Calculated properties

| compound | symmetry | case | method | remark | highest phonon wavenumber at q = 0 (without LO–TO splitting) [cm^-1] |
|---|---|---|---|---|---|
| rhombohedral BiAsSeTe2 | No. 160 | on the lattice of BiSbSeTe2 | PBE+D3(BJ) | without LO-TO splitting | 179 |